Simulation summary

Calculations on a freestanding (112)-oriented tetragonal Hf0.5Zr0.5O2 (P42/nmc) thin film with a thickness of 8 cation layers (indexed on a 3.6 × 3.6 × 5.2 Å cell, Hf and Zr in alternate planes, with 5 H2O taken up on each face per 37 Å² cell) with one-shot HSE06 on r²SCAN+rVV10 orbitals and geometries (remark: the same calculation in r2SCAN+rVV10 missed its lab check; it may have no barrier to the lower form; only metastable) yield a surface energy (mean of both faces, relative to the crystal and free H2O at 0 K) of -0.57 J/m².
With r²SCAN+rVV10, we obtain for a free-standing (112) film of 12 cation layers cut from tetragonal (P42/nmc) ZrO2 (indexed on a 3.6 × 3.6 × 5.2 Å cell, bare) (remark: not checked against measurements; it may have no barrier to the lower form; only metastable) a surface energy (mean of both faces) of 1.91 J/m², an energy relative to the bulk monoclinic (P21/c) phase of 427.9 meV per cation, an energy above the lowest structure found for this film of 28 meV per cation and a magnitude of the difference between its faces' vacuum levels of 0.00 eV.